Calculated properties

compound & functional & remark & result \\
\hline
amorphous Hf62Si19Mg13Al6 oxynitride with 25% N & r2SCAN meta-GGA & a learned potential made the glass & static dielectric constant 16.8 \\
non-crystalline Si$_{25}$Se$_{61}$S$_{14}$ (at.%) & r²SCAN+rVV10 & a learned potential made the glass & mass density (ρ) 3.218 g/cc; modulus of elasticity 12.5 GPa; ⟨CN⟩ 2.50; average bond length 2.270 Å; formation energy -0.335 eV/atom \\
non-crystalline (Ta$_{2}$O$_{5}$)$_{0.282}$(HfO$_{2}$)$_{0.41}$(SrO)$_{0.308}$ & r²SCAN with HSE06's shift & a learned potential made the glass & calculated Tauc-plot optical bandgap 4.94 eV; index of refraction at 633 nm 2.016 \\
amorphous Ge34Se45Te21 & r²SCAN with HSE06's shift & a learned potential made the glass & index of refraction at 1550 nm 3.047 \\